Calculated properties

formula	symmetry	system	method	result
Zn2TiO4	P4322	Ta substituting for Ti, 1 in 4	vdW-DF2	net magnetic moment of the simulation cell (spin only) 0.996 μB; largest atomic spin magnetic moment 0.368 μB
ZnTa2O6	P42/mnm	C substituting for O (site 1 of 2), 1 in 24	r2SCAN	net magnetic moment of the simulation cell (spin only) 2 μB